Calculations on beta-Tl₂UO₂(TeO₃)₂ with r²SCAN+rVV10 yield a U 5f orbital occupancy per atom of 2.5, a VBM-referenced center of mass of the occupied U 5f partial DOS of -2.25 eV, a Te 5s orbital occupancy per atom of 1.3, a VBM-referenced center of mass of the occupied Te 5s partial DOS of -8.27 eV, a Te 5p orbital occupancy per atom of 1.9 and a VBM-referenced center of mass of the occupied Te 5p partial DOS of -4.22 eV.

With r²SCAN+rVV10, we obtain for C₁₆H₁₄N₂NiO₅ (P1̄) a N 2p orbital occupancy per atom of 3.3, a VBM-referenced center of mass of the occupied N 2p partial DOS of -5.06 eV, a H 1s orbital occupancy per atom of 0.6, a VBM-referenced center of mass of the occupied H 1s partial DOS of -6.21 eV, a Ni 3d orbital occupancy per atom of 8.3 and a VBM-referenced center of mass of the occupied Ni 3d partial DOS of -1.45 eV.

With r²SCAN+rVV10, we obtain for C₂₆H₂₆Br₂N₄O₂ (P1̄) a C 2p orbital occupancy per atom of 2.8, a VBM-referenced center of mass of the occupied C 2p partial DOS of -5.04 eV, a H 1s orbital occupancy per atom of 0.7, a VBM-referenced center of mass of the occupied H 1s partial DOS of -5.26 eV, an O 2p orbital occupancy per atom of 4.6 and a VBM-referenced center of mass of the occupied O 2p partial DOS of -3.76 eV.

With r2SCAN, we obtain for Nb₃CoAl₃Si₂ (P6̄2m) a Nb 4d orbital occupancy per atom of 4.5, a Nb 4d-band center vs. EF (occupied states) of -2.45 eV, a Co 3d orbital occupancy per atom of 8.1, a Co 3d-band center vs. EF (occupied states) of -1.81 eV, an Al 3p orbital occupancy per atom of 2.2 and an Al 3p-band center vs. EF (occupied states) of -4.11 eV.